First-principles data

clean NiAl(110) surface, ordered monolayer of the thiol C6H6S (R-SH → RS* + ½ H2, R = phenyl), packing density 4.33 molecules/nm², 2 per supercell
functional: optB88-vdW on rev-vdW-DF2 geometries
remark: this kind of calculation missed its lab check; such changes were mostly too negative; noisy by about 0.05 eV
coating-induced work function change: -1.52 eV

solid Ag2(C10H19N2)2 (C10H19N2 has SMILES CC(C)(C)N=C1CCC(C)(C)[N-]1), P21/c phase, molecular solid, 2 formula units in each primitive cell
functional: rev-vdW-DF2
remark: this method missed its lab check on differences between like compounds; melting and decomposition are ignored; this method overstates metal-organics' vapor pressures, on average over tenfold; a very soft mode may overstate the entropy and pressure; this functional's sublimation energies depend on the pseudopotentials
log10(p_vap/Pa) at 25 °C: -9.7
log10(p_vap/Pa) at 200 °C: 0.4
log10(p_vap/Pa) at 250 °C: 2.0
log10(p_vap/Pa) at 300 °C: 3.4
temperature at which the vapour pressure of the solid reaches 1 Torr: 526 K

Si interstitial near the SiO2/Si3N4 interface, 6.6 Å from interface 2 on the amorphous Si3N4 side, 4 N neighbours at q = +4, 1 H, 2 N and 1 Si neighbours at q = -2
functional: HSE06
remark: one site in one model; includes a wider rearrangement of the stack; the defect moves or rebonds away from this site; not converged with the cell's size; its depth differs with its charge; this method missed its lab check
effective correlation energy U for defect charge q = -1: -0.53 eV

H-covered 4H-SiC(11-20), reaction CH4(g) + H* → CH3* + H2(g) (exchange with a surface group; the two bonds swap partners) at a surface Si atom, 1.07 nm² cell
functional: HSE06-D3(BJ)//r2SCAN+rVV10 with a CCSD(T) cluster correction
remark: not checked against measurements
E_ads before reaction (negative = bound): -0.15 eV
ΔE from infinitely separated reactants to infinitely separated products: 0.28 eV
relative energy of the adsorbed product state before desorption (separated reactants = 0): 0.22 eV
desorption energy of the gas-phase product: 0.06 eV

Ga dangling bond (backed by two As and one O) with an added Br near the Al2O3/cation-terminated In0.5Ga0.5As(001) interface, 0.4 Å beneath interface 1 in In0.5Ga0.5As, upper cation-terminated (001) In0.5Ga0.5As–Al2O3 interface
functional: HSE06
remark: one site in one model; the site was built around H, so may be tight; a lower structure may be missing; not checked against measurements
passivation reaction energy relative to Br2 molecules, with the Fermi level at In0.5Ga0.5As midgap (negative if exothermic): -1.58 eV
defect passivation reaction energy from HBr evolving 1/2 H2, exothermic negative, E_F at midgap of In0.5Ga0.5As: -1.04 eV

AlN, pair made of sulfur incorporated on the nitrogen sublattice and boron incorporated on the aluminum sublattice, charge 0, spin 1/2, about Cs symmetry, nucleus: S with 3 Al at 2.18 to 2.21 Å, part of the defect, 2.52 Å from the atom with the most spin
functional: PBEsol on HSE06 geometries
remark: this charge is never the stable one
C_Q(³³S): 5.94 MHz
Voronoi atomic spin population ρ: 0.017 electrons

a-InZnO (In:Zn = 1:2), O atom (bonded to 3 Zn; 3.24 Å from the defect) at interstitial H (charge -1; as H on metal; nearest metals Zn at 1.6 Å, Zn at 1.7 Å, Zn at 3.2 Å, Zn at 3.2 Å and Zn at 3.2 Å)
functional: HSE06 on r2SCAN geometries
remark: such values missed their lab check; a learned potential made the glass; usually not the lowest form at this charge
C_Q (e²qQ/h) of ¹⁷O: 4.60 MHz

clean copper (111) surface, reaction MoF6 → MoF5* + F* (dissociative adsorption), 0.88 nm² supercell
functional: transition-state theory on rev-vdW-DF2//r2SCAN+rVV10
remark: r2SCAN+rVV10 missed its lab check on barriers; a higher saddle may lie on the way; its electronic state is in doubt; the path was followed in a higher electronic state
log10 r (r in s⁻¹ per free site), from the gas phase at 1 Torr and 100 °C: -3.6
log10 r (r in s⁻¹ per free site), from the gas phase at 1 Torr and 200 °C: -2.5
log10 r (r in s⁻¹ per free site), from the gas phase at 1 Torr and 300 °C: -1.8
log10 r (r in s⁻¹ per free site), from the gas phase at 1 Torr and 400 °C: -1.2
log k (base 10, s⁻¹) referenced to the adsorbed state, T = 100 °C: -3.6
log k (base 10, s⁻¹) referenced to the adsorbed state, T = 200 °C: -0.3

pristine tungsten (110) substrate, O atom (bonded to C, and to 2 W of the surface) of intact adsorbed RuCpEt(CO)2, coverage 0.88 × 10¹⁴ cm⁻²
functional: r2SCAN ΔSCF on r2SCAN+rVV10 geometries
remark: not checked against measurements
core-level O 1s binding-energy shift (relative to O bonded to C in gaseous RuCpEt(CO)2, after adding the adsorbate-free surface's work function): -2.41 eV
initial-state part of the O 1s shift (relative to O bonded to C in gaseous RuCpEt(CO)2, after adding the adsorbate-free surface's work function): 0.66 eV
final-state (screening) part of the O 1s shift (relative to O bonded to C in gaseous RuCpEt(CO)2, after adding the adsorbate-free surface's work function): -3.07 eV

Si2H6* dissociation to SiH3SiH2* + H* on the Ru/Si termination of CsCl-type RuSi(110), O-precovered at 13.4 nm⁻², supercell area of 0.97 nm²
functional: RPBE//rev-vdW-DF2
remark: the layer has a lower arrangement that the search missed; the saddle has no imaginary mode on a rigid slab; the surface itself rearranges; may include a further rebuilding of the surface; any barrier to entering the layer is left out; DFT didn't follow the whole path
E_TS − E(gas-phase reactant): 0.85 eV

a-GaZnO (Ga:Zn = 1:1), Ga atom (bonded to 4 O; 3.25 Å from the defect) at an O vacancy (charge 0; the missing O was bonded to 2 Ga and 1 Zn; nearest metals Ga at 1.2 Å, Ga at 1.6 Å, Zn at 2.1 Å, Zn at 2.8 Å and Ga at 3.2 Å)
functional: LAK on r2SCAN geometries
remark: such values missed their lab check; a learned potential made the glass
gallium-71 quadrupolar coupling C_Q: 15.4 MHz

decomposition of Si3H8* to SiH3SiHSiH3* + H* over Ni/Si-terminated NiSi(111) in the presence of coadsorbed CO (8.6 nm⁻²), supercell area of 1.16 nm²
functional: optB88-vdW//rev-vdW-DF2
remark: not checked against measurements; the surface itself rearranges; the layer rearranges into a higher form than its reference, and a lower one may exist
ΔE_rxn (species adsorbed separately): 0.29 eV

Si_2O≡Si• dangling bond with added OH, near the Al2O3/Si(001) interface, 0.6 Å deep in Si, interface 1, top Al2O3/Si(001) interface
functional: HSE06
remark: one site in one model; shallow levels aren't counted; a lower structure may be missing
thermodynamically stable charge state across the entire band gap of Si: 0.00 e

Sc/H co-substituted tetragonal Hf0.5Zr0.5O2 of space group P42/nmc, with Sc on 3.12% of cation sites and H on 1.56% of anion sites, zero pressure, one Zr16Hf15ScO63H SQS
functional: HSE06
remark: not checked against measurements
shortest cell edge in the pseudocubic setting: 5.064 Å
median of the three pseudocubic lattice parameters: 5.064 Å
longest pseudocubic lattice constant: 5.188 Å

H/Si(110) (H-capped everywhere but the reacting site), band of the bend of SiH bonded to three Si (the lower in wavenumber of 2 such; 2 modes per cell) at the reacting site after the step Ge2H6(g) → GeH3* + GeH3* (at two bonded surface atoms (bare Ge and bare Ge)), 1.3 nm² surface cell
functional: PBEsol
remark: not checked against measurements; the product may have lower forms
integrated IR absorption intensity per cell, polarised along the surface normal: 0.7 km/mol

Mn-doped zinc-blende ZnO (25% of cations replaced), zero pressure, one Zn36Mn12O48 SQS
functional: PBEsol
remark: not checked against measurements; an electronic state is unsure; a structure has almost no gap, so the k-mesh may be too coarse
energy relative to the wurtzite phase: 10.0 meV per formula unit